## gaseous Mg(NCO)2, name: bis(isocyanato)magnesium
CCSD(T)//ωB97X-D3(BJ) results
remark: not checked against measurements
vertical ionization energy: 10.89 eV
adiabatic ionization energy: 10.64 eV
vertical electron affinity: 0.54 eV
adiabatic electron affinity: 1.30 eV
anion vertical detachment energy: 2.16 eV

## amorphous Si3N4 with 4.3 NH2 and 4.3 NH per nm², reaction [C4H8O]* + Ru(PhEt)(Et-chd) → [C4H8O]Ru(PhEt)* + Et-chd (Ru(PhEt)(Et-chd) = (1-ethyl-1,4-cyclohexadiene)(ethylbenzene)ruthenium) at a full inhibitor layer of butanal (bound by butanal → C4H8O*; 0.9 per nm²), 1.16 nm² cell, gas at 10 Pa
transition-state theory on optB88-vdW//r2SCAN+rVV10 results
remark: not checked against measurements; a spectator ligand has slipped on or left its metal; from a constrained structure, not a true saddle; its edge-sharing tetrahedra may be unusually reactive; one patch of a glass that a learned potential made; the constraint may raise the top; the slab has a lower form; with estimated vibrations
log10 of the net rate per site in s⁻¹, ignoring competing reactions (150 °C): -28.1
log10 of the net rate per site in s⁻¹, ignoring competing reactions (250 °C): -22.6
log10 of the net rate per site in s⁻¹, ignoring competing reactions (350 °C): -18.9